Simulation summary

Compound	Symmetry	Case	Theory	Remark	Result
gas-phase reaction Al(CH3CH(CH2)CH3)2Cl → Al(CH3CH(CH2)CH3)Cl + CH3CH(CH2)CH3	-	-	a collision-limit estimate on ωB97M-V//PBE0-D3(BJ) with Lindemann falloff	not checked against measurements	log10 of an upper bound on the rate constant in s⁻¹ (300 °C, in 100 Pa of N2) -10.4
the product complex of the gas-phase ligand exchange PtF6 + BH3 → PtHF5 + BH2F	-	triplet	PBE0-D3(BJ)//ωB97X-D3(BJ)	not checked against measurements; strong spin-orbit coupling is left out	enthalpy at 298 K relative to the separated reactants -283.3 kJ/mol
substrate-free Hf0.5Zr0.5O2 film with a thickness of 8 cation layers, cut parallel to the (101) plane of the polar Pca21 crystal	-	polar axis c, Hf and Zr in alternate planes, in-plane lattice relaxed, with areas as cut, with 1 × (OH⁻ added on the positive face and H⁺ added on the negative face) per 37 Å² cell	r²SCAN+rVV10	not checked against measurements	change from the bulk in the spacing between cation layers 7 and 8 (counted from the polarization's positive face) -9.2 %
zircon-type HfSiO4	-	H interstitial complexed with Y on the Hf site, charge 0, C1 symmetry, local vibrational mode: the highest of 4, mainly a stretch of O-H	PBEsol at r²SCAN's lattice	rough, as the stretch pulls hard on its neighbours	harmonic wavenumber 2938 cm-1
near-interface V_O, amorphous HfO2 on 1L WSe2	-	6.3 Å from interface 2 in a-HfO2, coordinated by 3 Hf	r²SCAN+rVV10	one site in one model; a metastable level in HSE06; the glass itself may hold the carrier; the same calculation in HSE06 missed its lab check	transition level above valence band of monolayer WSe2 (+1/0) 1.13 eV
Ru	P63/mmc, no. 194	(0001) cleavage through a layer of substitutional Be on Ru sites, 3.95 Be atoms/nm² (1 per 4 primitive surface cells), charge-neutral supercell, cleaved between atomic layers 2.13 Å apart	RPBE on rescaled r²SCAN geometries	not checked against measurements	relaxed work of separation (both faces together) 4.44 J/m²
amorphous In-Ga-Zn oxide (In:Ga:Zn = 1:3:2)	-	O atom (bonded to 2 Ga and 1 Zn at 1.84 to 1.96 Å), defect-free, quenched sample 4	r²SCAN with semicore states	such values missed their lab check; a learned potential made the glass	quadrupole coupling C_Q of ¹⁷O 5.69 MHz
amorphous oxide with a metal composition of In:Ga:Zn = 1:1:4	-	O atom (bonded to 1 In and 3 Zn; 2.98 Å from the defect) at an O vacancy holding one H (charge -1; as H on metal; the missing O was bonded to 1 In and 2 Zn; nearest metals Zn at 1.9 Å, Zn at 1.9 Å, In at 2.5 Å, Zn at 3.0 Å and Ga at 3.1 Å)	HSE06 on r²SCAN geometries	such values missed their lab check; a learned potential made the glass; metals trap two of the electrons, and in HSE06 such forms are almost never as stable as charge +1; includes a lasting rearrangement of the glass	quadrupole coupling C_Q of ¹⁷O 3.99 MHz
gas-phase reaction IrCp(C2Me2)(CO) → IrCp(C2Me2) + CO	-	C2Me2: 2-butyne	a collision-limit estimate on ωB97M(2)//PBE0-D3(BJ)	not checked against measurements	log10 of an upper bound on the high-pressure rate constant in s⁻¹ (200 °C) 6.6; log10 of an upper bound on the high-pressure rate constant in s⁻¹ (300 °C) 8.6; log10 of an upper bound on the high-pressure rate constant in s⁻¹ (400 °C) 9.9
Ir (310) surface	Fm-3m, no. 225	slab thickness 15.8 Å, relaxed 1×1 surface cell, interlayer spacing at the cut 0.61 Å, Ir at a depth of 0.54 Å from the outermost atom	r²SCAN	-	outward displacement from the bulk site -0.11 Å; lateral displacement from the bulk site 0.03 Å; Bader charge -0.06 e; shortest Ir-Ir distance 2.64 Å
AlMe2(OiPr) adsorbed on hydroxylated rutile SnO2(110), with 4.7 terminal OH and 4.7 bridging OH per nm²	-	coverage 0.78 per nm², reacted: AlC5H14O (with H from the surface, on O)	RPBE-D3//r²SCAN+rVV10	not checked against measurements; depends on the slab's thickness; counts from the monomer, though the vapour can be largely dimers	reactive adsorption energy from the gas (negative if exothermic) -1.92 eV
SiO2 (amorphous, 4.1 surface OH per nm²)	-	C atom (in C3H9Si; bonded to 3 H and Si; one of 3 alike) of the adsorbed product of the step O-H* + SiMe3Cl → O-SiMe3* + HCl, surface coverage 0.69 nm⁻²	PBEsol ΔSCF on r²SCAN+rVV10 geometries	its lab check passed, but had no case like this; one small patch, and a learned potential made the glass; the surface is metastable, as it has a lower form; the product may have lower forms	core-level C 1s binding energy (from the vacuum level of the adsorbate-free surface, calibrated to one measured line) 289.78 eV
amorphous In-Ga-Zn oxide (In:Ga:Zn = 4:1:1)	-	In atom (bonded to 5 O; to 6 O without the defect; 2.55 Å from the defect) at an O vacancy holding one H (charge -1; as H on metal; the missing O was bonded to 3 In and 1 Zn; nearest metals Ga at 1.7 Å, In at 1.7 Å, In at 2.5 Å, In at 2.9 Å and Zn at 3.2 Å)	r²SCAN	not checked against measurements; a learned potential made the glass; metals trap two of the electrons, and in HSE06 such forms are almost never as stable as charge +1; without the cell's charged background, about 0.2 eV higher per unit of positive charge; with the core hole its sign may differ	initial-state In 1s binding-energy shift (relative to its element's mean in the defect-free film) 0.33 eV; initial-state In 1s binding-energy shift (relative to the same atom without the defect) 0.50 eV
amorphous indium-zinc oxide (1:1 In:Zn)	-	O atom (bonded to 2 In and 2 Zn; 3.01 Å from the defect) at interstitial H (charge -1; as a hydroxyl; nearest metals Zn at 2.3 Å, In at 2.5 Å, In at 2.6 Å, In at 2.8 Å and In at 2.8 Å)	r²SCAN	not checked against measurements; a learned potential made the glass; metals trap two of the electrons, and in HSE06 such forms are almost never as stable as charge +1; includes a lasting rearrangement of the glass; without the cell's charged background, about 0.2 eV higher per unit of positive charge; with the core hole its sign may differ	initial-state O 1s binding-energy shift (relative to its element's mean in the defect-free film) -0.40 eV; initial-state O 1s binding-energy shift (relative to the same atom without the defect) -0.32 eV
bare TiN(100)	-	(2,4-dimethylpentadienyl)(ethylcyclopentadienyl)ruthenium adsorbed on a full inhibitor layer of 3-hexyne (bound by hexyne → C6H9* + ½ H2; 2.8 per nm²), less one molecule per cell,, 1.78 nm² cell	transition-state theory on optB88-vdW//r²SCAN+rVV10	not checked against measurements; its electronic state is in doubt; with estimated vibrations	Arrhenius activation energy of molecular desorption (250 °C) 1.07 eV; log10 of the rate constant of molecular desorption in s⁻¹ (150 °C) 6.1; log10 of the rate constant of molecular desorption in s⁻¹ (250 °C) 8.6; log10 of the rate constant of molecular desorption in s⁻¹ (350 °C) 10.2
t-Hf0.5Zr0.5O2:Al (P42/nmc) with 12.5% Al on the cation sublattice and 3.12% charge-compensating V_O on the O sublattice	-	epitaxially strained to the (001) plane of the polar phase at -2% biaxial strain, in its own lowest-energy orientation, single Hf14Zr14Al4O62 SQS	GGA-PBEsol	not checked against measurements; the tetragonal cell is distorted, and is tetragonal only on average	shortest edge of the pseudocubic cell 4.895 Å; middle edge of the pseudocubic cell 5.113 Å; longest edge of the pseudocubic cell 5.162 Å